Computed values

formula	space group	theory	optical absorption per unit volume of a small spherical particle in water between 400 and 700 nm [μm²/μm³]	optical absorption per unit volume of a small spherical particle in water between 700 and 1350 nm [μm²/μm³]
AuCu2Pt3	Fddd, #70	r2SCAN	16	2.9
La3YRu8P8	P4/mmm	r2SCAN	15	7.6
InSe6Ti3	P-3m1, #164	r2SCAN+rVV10	15	6.2
Ga3Mg3PdSi2	P-62m, #189	r2SCAN	9.3	3.0
MoZnZr6	I4/mmm, #139	r2SCAN	13	3.8
Ba2Ga6IrRh	C2/m, #12	r2SCAN	13	3.9
Au2Mg	Cmcm, #63	r2SCAN	23	2.6
InNTi2	R-3m, #166	r2SCAN	14	4.9
AsHfPd	I4/mmm, #139	r2SCAN	14	5.7
InY3	P63/mmc, #194	r2SCAN	21	5.7
Au4Zn3	R-3, #148	r2SCAN	20	1.1
Ni2Pt3Zn	P4/mmm, #123	r2SCAN	14	4.0
ZrPd14In	P4/mmm	r2SCAN	15	4.2
Al5Y6Zn	Cmmm, #65	r2SCAN	12	2.4
HfZrC2	P4/mmm	r2SCAN	16	6.6
Ag4Ca3	R-3, #148	r2SCAN	40	4.1